compound	space group	system	theory	remark	result
ZnGaInO₄	P2/m	Ga-site Tc, cations ordered, energetically most favourable configuration at each charge	HSE06	the supercell may bias an open shell's anisotropy; not checked against measurements	P_min (q = 0), lowest principal value of the elastic dipole tensor Pij (P > 0 for expansion) 5.5 eV; intermediate principal elastic dipole component, charge 0 (sign convention: positive = expansive) 6.8 eV; largest eigenvalue of the defect force-dipole tensor at charge 0 (positive when the defect expands the lattice) 11.6 eV
the gas-phase reaction Ru(PhEt)(chd) → Ru(chd) + PhEt	-	PhEt: ethylbenzene, chd: 1,3-cyclohexadiene	a collision-limit estimate on ωB97M-V//PBE0-D3(BJ) with Lindemann falloff	not checked against measurements; unsure, as CCSD(T) disagrees	lg(k_upper / s⁻¹) at 300 °C, 100 Pa of N₂ -7.7
thermal (plasma-free) ALD of Ru on Ru(0001), Ru(chd)(CO)₃ + O₂ chemistry	-	doses: 10 Pa for 2 s then 100 Pa for 10 s, with 5 s purges, chd: 1,3-cyclohexadiene	a mean-field microkinetic model on r2SCAN+rVV10//rev-vdW-DF2 (worse than guessing on published processes)	this model missed its lab check; the model has no sink for the precursor's carbon, so any that stays limits growth; unlimited, CVD-like growth from an endless supply of gas, with solid C favoured	net per-cycle Ru growth at 200 °C 200 atoms/nm²; net per-cycle Ru growth at 300 °C 25000 atoms/nm²; net per-cycle Ru growth at 400 °C 120000 atoms/nm²
a-HfO₂ surface, no adsorbates	-	reaction Hf(CH3COO)* + CH3COOH(g) → Hf(CH3COO)2* + H* (on O) at a top Hf atom (originally bonded to 5 O), lateral cell area of 1.19 nm²	rev-vdW-DF2//r2SCAN+rVV10	not checked against measurements; a state may be metastable; one patch of a glass that a learned potential made	reaction energy for uptake of the ligand -1.58 eV
CH₃Cl adsorbed on α-cristobalite SiO₂(101) with 4.9 × 10¹⁴ single silanols per cm²	-	adsorbed as the whole molecule, 0.61 per square nanometre	r2SCAN+rVV10	this method missed its lab check	adsorption energy, defined as E(adsorbate/surface) − E(surface) − E(free adsorbate) -0.41 eV
asymmetric 48.9° grain boundary (1 -4 0)/(-10 -2 7) (Σ51) in CsCl-type RuAl	-	-	r2SCAN	without spin, though a magnetic state lies lower	largest interstitial site radius, center to nearest nucleus 2.16 Å
hydrogenated amorphous silicon nitride (SiN:H) with 20% H (modelled as Si44N62H26)	-	one Xe atom, at one cell's lowest site, centred 3.12 Å from the nearest atom of the undisturbed glass, closest contact Xe to H 3.12 Å, at rest	r2SCAN+rVV10	the glass is a bond-switching model	Xe Bader charge 0.01 e; maximum host-atom displacement 0.71 Å; ΔE_strain of the amorphous host -0.01 eV
diamond cubic Si	No. 227	Zn_Si–Zn_Si complex, charge -1, spin 1/2, about C2h symmetry, nucleus: Si with 4 Si at 2.34 to 2.36 Å, 2.34 Å from the atom with the most spin, mean of 4 alike	PBEsol on HSE06 geometries	probably depends on the cell's size; the isotropic part lacks core polarization	A_iso(²⁹Si) -0.51 MHz; anisotropic ²⁹Si hyperfine constant b (A∥ = a + 2b) -2.14 MHz